Task: estimate the r2SCAN ΔSCF on r2SCAN+rVV10 geometries result for a surface Hf atom (bonded to 6 O; 1.7 Å below the adsorbate-free surface's top heavy atom; one of 3 alike) beside reacted SiH2 (turned into H3OSi (with OH from the slab, on O)) on amorphous HfO2 with 6.7 OH per nm² (coverage 0.84 per nm²) (remark: its lab check passed, but had no case like this; one small patch, and a learned potential made the glass; other products may be lower; less sure, as electrons probably drifted into a level that the hole pulls down; less sure for a transition metal in a compound).
Answer: core-level Hf 4f7/2 binding-energy shift (relative to the substrate's own line) -0.63 eV and final-state (screening) part of the Hf 4f7/2 shift (relative to the substrate's own line) -0.47 eV